First-principles data

transition-state theory on optB88-vdW//r²SCAN+rVV10 run on Ge(100)-(2×1) with two H per dimer, one on each dimer atom, reaction Ge-H* + PH2(tBu) → Ge-tBu* + PH3 (PH2(tBu) = (tert-butyl)phosphine), 1.28 nm² cell, gas at 10 Pa (remark: r2SCAN+rVV10 missed its lab check on sticking probabilities; from a constrained structure, not a true saddle; with estimated vibrations) finished: log10 of the net rate per site in s⁻¹, ignoring competing reactions (150 °C) = -17.9, log10 of the net rate per site in s⁻¹, ignoring competing reactions (250 °C) = -14.5, log10 of the net rate per site in s⁻¹, ignoring competing reactions (350 °C) = -12.2, log10 of the net rate per site in s⁻¹, ignoring competing reactions (450 °C) = -10.5
r²SCAN+rVV10 run on clean TiN(100), reaction C12H28NSi* + H2 → SiMe2(nOct)(NMe2) + H* at a full inhibitor layer of (dimethylamino)dimethyl(octyl)silane (bound by SiMe2(nOct)(NMe2) → SiC12H28N* + ½ H2; 1.1 per nm²), 1.78 nm² cell (remark: this method missed its lab check on layers' densities and losses; crowded by its periodic images; the reference surface relaxed to a lower form) finished: activation barrier (from the adsorbed state) = 0.67 eV, transition-state energy (relative to the separated reactants) = 0.57 eV
r²SCAN+rVV10 run on β-Si₃N₄(0001) with Si-H and NH surface densities of 6.0 and 6.0 nm⁻², reaction Si-H* + Hf(NMe2)4 → Si-NMe2* + HfH(NMe2)3 (Hf(NMe2)4 = tetrakis(dimethylamido)hafnium), 1.50 nm² cell finished: length of the new Si-N bond in the product = 1.72 Å
optB88-vdW//r²SCAN+rVV10 run on Si(100)-(2×1), with one H on each dimer atom, carrying the product of Si-H* + MoCp2H2 → Si-MoH2(C5H5)* + CpH, reaction MoH2(C5H5)* + H2 → MoH3* + CpH, 1.18 nm² cell (remark: not checked against measurements; a barrierless path may exist; a higher saddle may lie on the way; the precursor's own reaction is doubtful; the saddle covers only part of the step) finished: activation barrier (from the adsorbed state) = 1.41 eV, transition-state energy (relative to the separated reactants) = 1.34 eV
optB88-vdW//r²SCAN+rVV10 run on clean molybdenum (110) surface, reaction C12H28NSi* → CH2* + C11H26NSi* at a full inhibitor layer of (dimethylamino)dimethyl(octyl)silane (bound by SiMe2(nOct)(NMe2) → SiC12H28N* + ½ H2; 2.6 per nm²), 1.54 nm² cell (remark: r2SCAN+rVV10 missed its lab check on layers' densities and losses; an unconfirmed saddle) finished: activation barrier = 0.87 eV
r²SCAN+rVV10 run on clean tungsten (110) surface, reaction Mo(NtBu)2(NMe2)2 → Mo(NtBu)(NMe2)2* + NtBu* (Mo(NtBu)2(NMe2)2 = bis(tert-butylimido)bis(dimethylamido)molybdenum) at a full inhibitor layer of aniline (bound by aniline → C6H6N* + ½ H2; 2.7 per nm²), 1.48 nm² cell (remark: not checked against measurements; from a constrained structure, not a true saddle) finished: transition-state energy (relative to the separated reactants) = 4.05 eV, activation barrier (from the adsorbed state) = 5.13 eV, shift of the transition-state energy by the inhibitor (inhibited less uninhibited surface, each at its best site) = 9.23 eV
optB88-vdW//r²SCAN+rVV10 run on clean ruthenium (0001) surface, reaction Co(CO)3(NO) → Co(CO)3* + NO* at a full inhibitor layer of (dimethylamino)trimethylsilane (bound by SiMe3(NMe2) → SiC5H14N* + ½ H2; 1.9 per nm²), 1.57 nm² cell (remark: not checked against measurements; from a constrained structure, not a true saddle; the inhibitors move aside, over an unknown barrier; the top may be a constrained point on the way into the layer) finished: transition-state energy (relative to the separated reactants) = 0.18 eV, shift of the transition-state energy by the inhibitor (inhibited less uninhibited surface, each at its best site) = 3.09 eV
transition-state theory on r²SCAN+rVV10 run on model native oxide of W: a-WO₃, 4.1 OH nm⁻², reaction C5H13O3Si* + H2O → C5H14O3Si + OH* at a full inhibitor layer of trimethoxy(propyl)silane (bound by Si(nPr)(OMe)3 + H* → SiC5H13O2* + CH4O; 2.0 per nm²), 1.46 nm² cell, gas at 10 Pa (remark: this method missed its lab check on layers' densities and losses; a higher saddle may lie on the way; one patch of a glass that a learned potential made; with estimated vibrations) finished: log10 of the net rate per site in s⁻¹, ignoring competing reactions (150 °C) = -12.3, log10 of the net rate per site in s⁻¹, ignoring competing reactions (250 °C) = -9.9, log10 of the net rate per site in s⁻¹, ignoring competing reactions (350 °C) = -8.3, log10 of the net rate per site in s⁻¹, ignoring competing reactions (450 °C) = -7.1
r²SCAN+rVV10 run on distorted bare cubic TaN(100) surface, reaction HfCp(NMe2)3 → Hf(C5H5)(NMe2)2* + NMe2* (HfCp(NMe2)3 = (cyclopentadienyl)tris(dimethylamido)hafnium), 1.54 nm² cell (remark: a structure isn't fully relaxed; the ideal slab's distortion is peculiar to this cell) finished: Hf-N distance at the transition state (a bond that the reaction breaks) = 3.86 Å, lower bound on the transition state's imaginary frequency = 150 cm-1, zero-point correction to the transition-state energy (relative to the separated reactants) = 0.09 eV
r²SCAN+rVV10 run on model of the native oxide film on cobalt, wurtzite CoO(0001) with bridging OH at a surface density of 5.7 nm⁻², reaction SiMe2(NMe2)2 → SiMe2(NMe2)* + NMe2* (SiMe2(NMe2)2 = bis(dimethylamino)dimethylsilane), 1.40 nm² cell (remark: this method missed its lab check on barriers) finished: transition-state energy (relative to the separated reactants) = -0.26 eV
transition-state theory on HSE06-D3(BJ)//r²SCAN+rVV10 (no better than guessing on published processes) run on Si(100)-(2×1), with one NH2 and one H on each dimer, and every NH2 on the same side of the row versus amorphous SiO2 with 4.1 OH per nm², initial uptake of (cyclopentadienyl)tris(dimethylamido)hafnium with no inhibitor, precursor at 10 Pa (remark: r2SCAN+rVV10 missed its lab check on sticking probabilities; first steps on ideal surfaces, not a film's selectivity; one patch of a glass that a learned potential made; the slab has a lower form; this approach missed its lab check on selectivity) finished: log10 of the uptake rate on nitrided Si over that on SiO2 (150 °C) = -6.1, log10 of the uptake rate on nitrided Si over that on SiO2 (250 °C) = -6.6, log10 of the uptake rate on nitrided Si over that on SiO2 (350 °C) = -7.0
transition-state theory on optB88-vdW//r²SCAN+rVV10 run on clean copper (111) surface, reaction [C3H4F3S]* + HfCl4 → Cl* + [C3H4F3S]HfCl3 at a full inhibitor layer of CF3C2H4SH (bound by CF3C2H4SH → C3H4SF3* + ½ H2; 6.1 per nm²), less one molecule per cell,, 1.48 nm² cell, gas at 10 Pa (remark: not checked against measurements; from a constrained structure, not a true saddle; the reference layer relaxed to a lower form; with estimated vibrations) finished: Arrhenius activation energy of the reaction from the adsorbed state (250 °C) = 2.22 eV, log10 of the rate constant of the reaction from the adsorbed state in s⁻¹ (250 °C) = -8.6, log10 of the reaction probability per collision (250 °C) = -20.7
transition-state theory on optB88-vdW//r²SCAN+rVV10 run on amorphous MoO3 with 4.1 OH per nm² (a model of molybdenum's native oxide), reaction O-H* + Ru(tmm)(CO)3 → O-Ru(CO)3(tmm·H)* (Ru(tmm)(CO)3 = tricarbonyl(trimethylenemethane)ruthenium) at a full inhibitor layer of ethanol (bound by EtOH + OH* → C2H5O* + H2O; 3.4 per nm²), less one molecule per cell,, 1.46 nm² cell, gas at 10 Pa (remark: not checked against measurements; a higher saddle may lie on the way; a structure isn't fully relaxed; from a constrained structure, not a true saddle; one patch of a glass that a learned potential made; the product can fall back, so it assumes a further step that takes 1 s; with estimated vibrations) finished: log10 of the net rate per site in s⁻¹, ignoring competing reactions (150 °C) = 1.8, log10 of the net rate per site in s⁻¹, ignoring competing reactions (250 °C) = -0.6, log10 of the net rate per site in s⁻¹, ignoring competing reactions (350 °C) = -2.7
rev-vdW-DF2//r²SCAN+rVV10 run on SiC (4H polytype, (0001) surface, one H bound to each top Si), reaction Si-H* + Mo(PhEt)2 → Si-Mo(PhEt)(PhEt·H)* (Mo(PhEt)2 = bis(ethylbenzene)molybdenum), 0.98 nm² cell (remark: r2SCAN+rVV10 missed its lab check on barriers; a higher saddle may lie on the way; a lower path may exist; a structure isn't fully relaxed; crowded by its periodic images; on the hexagonally stacked one of this polytype's two terraces; other bonds change too) finished: transition-state energy (relative to the separated reactants) = 2.38 eV
optB88-vdW//r²SCAN+rVV10 run on clean platinum (111) surface, MoO2Cl2 adsorbed on a full inhibitor layer of butylphosphonic acid (bound by BuPO3H2 → PC4H10O3* + ½ H2; 4.8 per nm²), less one molecule per cell,, 1.67 nm² cell (remark: not checked against measurements; includes a rearrangement of the surface; the reference layer relaxed to a lower form) finished: molecular adsorption energy (negative if bound) = -1.83 eV
ωB97M-V//r²SCAN+rVV10 run on amorphous Al₂O₃ with 7.2 OH/nm², full inhibitor layer of trimethoxy(phenyl)silane (bound by SiPh(OMe)3 + H* → SiC8H11O2* + CH4O), 1.11 nm² cell, 1.8 molecules per nm² (remark: r2SCAN+rVV10 missed its lab check on layers' densities and losses; one patch of a glass that a learned potential made; sensitive to the site; the full layer is bonded otherwise than a lone molecule; the slab has a lower form) finished: mean reaction energy per molecule = -1.17 eV
HSE06-D3(BJ)//r²SCAN+rVV10 run on amorphous HfO2 with 6.7 OH per nm², carrying the product of Mo(C6H6)2 → Mo(C6H6)* + C6H6, H2 adsorbed, 1.19 nm² cell (remark: not checked against measurements; one patch of a glass that a learned potential made; the precursor's own reaction is doubtful; the reference surface relaxed to a lower form) finished: molecular adsorption energy (negative if bound) = -0.14 eV
transition-state theory on ωB97M-V//r²SCAN+rVV10 run on amorphous SiO2 with 4.1 OH per nm², TiI4 adsorbed on a full inhibitor layer of (dimethylamino)trimethylsilane (bound by SiMe3(NMe2) + H* → SiC3H9* + C2H7N; 2.8 per nm²), 1.45 nm² cell, gas at 10 Pa (remark: not checked against measurements; one patch of a glass that a learned potential made; the slab has a lower form; with estimated vibrations) finished: log10 of the equilibrium fractional coverage by the intact molecule, ignoring reactions (400 °C) = -10.4
transition-state theory on rev-vdW-DF2//r²SCAN+rVV10 run on amorphous InGaZnO₄ with 6.9 OH/nm², reaction O-H* + Ru(PhEt)(Et-chd) → O-Ru(Et-chd)(PhEt·H)* (Ru(PhEt)(Et-chd) = (1-ethyl-1,4-cyclohexadiene)(ethylbenzene)ruthenium), 1.16 nm² cell, gas at 10 Pa (remark: this method missed its lab check on sticking probabilities; a higher saddle may lie on the way; a lower path may exist; an unconfirmed saddle; crowded by its periodic images; from a constrained structure, not a true saddle; one patch of a glass that a learned potential made; the product can fall back, so it assumes a further step that takes 1 s; the slab has a lower form; with estimated vibrations) finished: log10 of the net rate per site in s⁻¹, ignoring competing reactions (150 °C) = -13.9, log10 of the net rate per site in s⁻¹, ignoring competing reactions (250 °C) = -14.4, log10 of the net rate per site in s⁻¹, ignoring competing reactions (350 °C) = -14.7, log10 of the net rate per site in s⁻¹, ignoring competing reactions (450 °C) = -14.9
rev-vdW-DF2//r²SCAN+rVV10 run on bare Ta(110), reaction RuO4 → Ru* + O* + O* + O* + O* (in which further bonds part too), 1.23 nm² cell (remark: r2SCAN+rVV10 missed its lab check on barriers; a higher saddle may lie on the way; a structure isn't fully relaxed; other bonds change too) finished: transition-state energy (relative to the separated reactants) = -12.80 eV, largest barrier from a minimum on the path itself = 0.01 eV
r²SCAN+rVV10 run on GaN(0001), with OH on three in four of the top Ga atoms and H2O on the rest, reaction O-H* + MoO2Cl2 → O-MoO2Cl* + HCl, 1.05 nm² cell (remark: this method missed its lab check on barriers; a lower path may exist; includes a rearrangement of the surface; other bonds change too; the polar slab has an unscreened field; the slab has a lower form) finished: activation barrier (from the adsorbed state) = 1.11 eV
optB88-vdW//r²SCAN+rVV10 run on hydroxylated (0001) face of hexagonal La₂O₃ at an areal OH density of 10.0 nm⁻², reaction [C4H9S]* + MoO2Cl2 → Cl* + [C4H9S]MoO2Cl at a full inhibitor layer of butanethiol (bound by BuSH + OH* → C4H9S* + H2O; 5.8 per nm²), 1.20 nm² cell (remark: not checked against measurements; other bonds change too; the slab has a lower form; the surface has many forms, and lower ones may exist) finished: reaction energy (from the separated reactants to the separated products) = -0.14 eV
transition-state theory on r²SCAN+rVV10 (no better than guessing on published processes) run on bare Mo(110) versus α-cristobalite SiO2(101) with 4.9 Cl per nm², initial uptake of bis(ethylbenzene)molybdenum with no inhibitor, precursor at 10 Pa (remark: this method missed its lab check on sticking probabilities; first steps on ideal surfaces, not a film's selectivity; this approach missed its lab check on selectivity; uptake on Mo(110) may be too high; uptake on chlorinated cristobalite is rough) finished: log10 of the uptake rate on Mo(110) over that on chlorinated cristobalite (150 °C) = 28.7, log10 of the uptake rate on Mo(110) over that on chlorinated cristobalite (250 °C) = 24.1, log10 of the uptake rate on Mo(110) over that on chlorinated cristobalite (350 °C) = 21.0
transition-state theory on r²SCAN+rVV10 run on AlN(0001), with NH2 on three in four of the top Al atoms and NH3 on the rest, carrying the product of N-H* + Mo(NMe2)4 → N-Mo(NMe2)3* + HNMe2, H2 adsorbed, 1.00 nm² cell, gas at 10 Pa (remark: not checked against measurements; the polar slab has an unscreened field; the precursor's own reaction is doubtful; the reference surface relaxed to a lower form) finished: log10 of the equilibrium fractional coverage by the intact molecule, ignoring reactions (250 °C) = -7.2